First-principles data

Compound; System; Method; Result
first intermediate in the aqueous cleavage of the Si-Ge bond of Si(OH)3-GeH3 (a cluster model of SiGe) by F⁻ with NH4⁺; "3 further explicit waters, etchant at 1 mol/L, its parts already together, associative path; at this point: adduct"; ωB97M-V/SMD//B3LYP-D4; "Si–Ge(leaving group) Wiberg bond index 0.84; q_IAO(central Si) 1.60 e; partial charge on the leaving germanium from intrinsic atomic orbital analysis 0.08 e; new-bond Si–F Wiberg index 0.41"
transition state no. 3 for the NH₃-aided aqueous hydrolysis of the Si-Ge bond in the SiGe cluster model Si(OH)₃-GeH₃; "3 further explicit waters, etchant at 1 mol/L, associative path; at this point: Si-Ge breaks"; ωB97M-V/SMD//B3LYP-D4; "Si–Ge(leaving group) Wiberg bond index 0.36; q_IAO(central Si) 1.81 e; partial charge on the leaving germanium from intrinsic atomic orbital analysis -0.28 e"